POBr$_3$ (No. 62); HSE06+D3; calculated band gap: 4.70 eV
BeMoN$_2$ (No. 160), start: r²SCAN; GW (G0W0@r2SCAN); calculated band gap: 1.49 eV
KCuS (Pnma); DD-r2SCANH with spin-orbit coupling; calculated band gap: 3.95 eV
SrCa$_2$H$_4$Te (No. 123); HSE06 hybrid DFT; calculated band gap: 1.08 eV
Mg$_4$NiSiH$_4$ (No. 38); HSE06 hybrid DFT; calculated band gap: 0.92 eV
RbEuGdF$_6$ (No. 174); DFT (PBE); calculated band gap: 0.06 eV
ZrFe$_5$P$_2$ (No. 166); r2SCAN meta-GGA; calculated band gap: 0.00 eV
As2SeS2 (Cm); HSE06 hybrid DFT; calculated band gap: 1.88 eV; vs experimental value: As2SeS2 (amorphous): optical gap = 1.79 eV (298 K, photon energy where absorption coefficient is about 8 cm-1, optical transmission)